DFT results

compound & space group & system & method & computed smallest direct gap [eV] \\
\hline
In₂CdF₄ & I4/mmm, no. 139 & +1.2% biaxial strain in the (001) plane & rVV10 & 1.468 \\